First-principles data

r²SCAN+rVV10 gives CrPS (Pmn2₁, #31) a largest site-resolved magnetic moment of 2.75 μB, a volume magnetization μ_0M of 0.71 T and an energetic preference for ferromagnetism over the lowest-lying alternative ordering of 14 meV per magnetic atom. GGA-PBEsol predicts that LaY₂Co₂ (R3̄m, #166) (remark: the magnetic order is undecided) has a largest site-resolved magnetic moment of 0.43 μB, a volume magnetization μ_0M of 0.06 T, an abs(P(E_F)) of 39 % and an energetic preference for ferromagnetism over the lowest-lying alternative ordering of 0.0 meV per magnetic atom. r²SCAN+D3 predicts that TaAs2S2 (R3m) has a largest site-resolved magnetic moment of 0.26 μB, a volume magnetization μ_0M of 0.06 T, an abs(P(E_F)) of 36 % and an energetic preference for ferromagnetism over the lowest-lying alternative ordering of 0.0 meV per magnetic atom. r²SCAN+rVV10 predicts that Ti₂O₃ (P4̄m2, #115) has a largest site-resolved magnetic moment of 0.27 μB, a volume magnetization μ_0M of 0.00 T, an abs(P(E_F)) of 0.0 % and an energetic preference for ferromagnetism over the lowest-lying alternative ordering of -7 meV per magnetic atom. r²SCAN+U+rVV10 gives Rb₂MnCl₆ (Fm3̄m, #225) a largest site-resolved magnetic moment of 3.16 μB, a volume magnetization μ_0M of 0.00 T and an energetic preference for ferromagnetism over the lowest-lying alternative ordering of -3 meV per magnetic atom. r²SCAN predicts that GdCo₂NiB₂ (Cmmm, #65) (remark: the magnetic order is undecided) has a largest site-resolved magnetic moment of 7.05 μB, a volume magnetization μ_0M of 1.26 T and an abs(P(E_F)) of 19 %. r²SCAN gives Li₂SrHg (Fm3̄m, #225) a largest site-resolved magnetic moment of 0.09 μB, a volume magnetization μ_0M of 0.09 T and an abs(P(E_F)) of 18 %. r²SCAN predicts that InCrGeS₄ (P2/m, #10) has a largest site-resolved magnetic moment of 2.68 μB, a volume magnetization μ_0M of 0.00 T and an energetic preference for ferromagnetism over the lowest-lying alternative ordering of -14 meV per magnetic atom. r²SCAN gives Mn₈Be₃B₆ (Cmmm, #65) a largest site-resolved magnetic moment of 3.20 μB, a volume magnetization μ_0M of 1.45 T, an abs(P(E_F)) of 1 % and an energetic preference for ferromagnetism over the lowest-lying alternative ordering of 5 meV per magnetic atom. r²SCAN predicts that La2Mg3Cd (P63/mmc) has a largest site-resolved magnetic moment of 0.13 μB, a volume magnetization μ_0M of 0.05 T, an abs(P(E_F)) of 5 % and an energetic preference for ferromagnetism over the lowest-lying alternative ordering of 4 meV per magnetic atom. r²SCAN predicts that ThCoSi (P6₃/mmc, #194) has a largest site-resolved magnetic moment of 0.80 μB, a volume magnetization μ_0M of 0.13 T, an abs(P(E_F)) of 31 % and an energetic preference for ferromagnetism over the lowest-lying alternative ordering of 5.2 meV per magnetic atom. r²SCAN+rVV10 predicts that AcRhBi (F4̄3m, #216) has a largest site-resolved magnetic moment of 0.38 μB, a volume magnetization μ_0M of 0.11 T, an abs(P(E_F)) of 66 % and an energetic preference for ferromagnetism over the lowest-lying alternative ordering of 16.1 meV per magnetic atom. r²SCAN+U gives Na2LiFeF6 (Fm-3m) a largest site-resolved magnetic moment of 4.07 μB, a volume magnetization μ_0M of 0.00 T and an energetic preference for ferromagnetism over the lowest-lying alternative ordering of -2 meV per magnetic atom. r²SCAN predicts that IrOsO₄ (I4₁md, #109) (remark: the magnetic order is undecided) has a largest site-resolved magnetic moment of 0.35 μB, a volume magnetization μ_0M of 0.00 T, an abs(P(E_F)) of 0.0 % and an energetic preference for ferromagnetism over the lowest-lying alternative ordering of -3 meV per magnetic atom. r²SCAN+rVV10 predicts that CsScI₃ (P6₃/mmc, #194) has a largest site-resolved magnetic moment of 0.43 μB, a volume magnetization μ_0M of 0.00 T and an energetic preference for ferromagnetism over the lowest-lying alternative ordering of -19 meV per magnetic atom. r²SCAN gives ThFeSi (P4/nmm, #129) a largest site-resolved magnetic moment of 0.95 μB and an abs(P(E_F)) of 0.0 %. r²SCAN predicts that Ba₂Hg₂InSn (P6̄m2, #187) has a largest site-resolved magnetic moment of 0.11 μB, a volume magnetization μ_0M of 0.04 T, an abs(P(E_F)) of 65 % and an energetic preference for ferromagnetism over the lowest-lying alternative ordering of 56 meV per magnetic atom. r²SCAN predicts that Sc5B6 (R-3m) has a largest site-resolved magnetic moment of 0.46 μB, a volume magnetization μ_0M of 0.08 T, an abs(P(E_F)) of 6 % and an energetic preference for ferromagnetism over the lowest-lying alternative ordering of 0.9 meV per magnetic atom. GGA-PBE gives O3-type NaTiS₂ a largest site-resolved magnetic moment of 0.54 μB, a volume magnetization μ_0M of 0.11 T, an abs(P(E_F)) of 24 % and an energetic preference for ferromagnetism over the lowest-lying alternative ordering of 1 meV per magnetic atom. r²SCAN gives Co₂H (Pn3̄m, #224) a largest site-resolved magnetic moment of 1.49 μB, a volume magnetization μ_0M of 1.45 T, an abs(P(E_F)) of 84 % and an energetic preference for ferromagnetism over the lowest-lying alternative ordering of 130 meV per magnetic atom. r²SCAN+U predicts that Na₃CoF₆ (P2₁/c, #14) (remark: the magnetic order is undecided) has a largest site-resolved magnetic moment of 3.16 μB, a volume magnetization μ_0M of 0.00 T and an energetic preference for ferromagnetism over the lowest-lying alternative ordering of 0.0 meV per magnetic atom. r²SCAN+rVV10 gives ZrTiTe2 (P-3m1) a largest site-resolved magnetic moment of 1.21 μB, a volume magnetization μ_0M of 0.00 T, an abs(P(E_F)) of 0.0 % and an energetic preference for ferromagnetism over the lowest-lying alternative ordering of -81 meV per magnetic atom. GGA-PBE predicts that Mn₂Co₂C (P4/mmm, #123) has a largest site-resolved magnetic moment of 3.59 μB, a volume magnetization μ_0M of 0.55 T, an abs(P(E_F)) of 9 % and an energetic preference for ferromagnetism over the lowest-lying alternative ordering of -140 meV per magnetic atom. r²SCAN+rVV10 predicts that Ba₃Mn₂Cd₄Sb₆ (I4/mmm, #139) has a largest site-resolved magnetic moment of 4.16 μB, a volume magnetization μ_0M of 0.00 T and an energetic preference for ferromagnetism over the lowest-lying alternative ordering of -288 meV per magnetic atom.